Computed values

| Crystal | Symmetry | Method | Result |
|---|---|---|---|
| rhombohedral CaAu2Zn2Ga2 | R-3m, #166 | r2SCAN | E_f -0.41 eV/atom |
| monoclinic PdPtIn | P2_1/m, #11 | r2SCAN | average volume per atom 16.6 Å3/atom |